According to PET-OMat-S (machine-learned potential), tetragonal Sc$_2$Pt$_2$In (P4/mbm, no. 127) has a bulk modulus K of 111 GPa.

According to HSE06, a Te substitutional on S in monoclinic Ag$_3$SbS$_2$Se$_2$ (C2, no. 5) (on 1 of 8 sublattice sites) (remark: doubtful: it includes the strain energy of another functional's geometry) has an energy of substitution of 0.38 eV.

At the TM level, the (100) surface of LaCuAuGe2 (I-4m2) (4.3 Å film) shows a workfunction of 4.04 eV.

According to HSE06, ScZr2Ni2 (P4/mbm) has a density of states within about 0.2 eV of the Fermi energy of 0.737 states/eV per atom.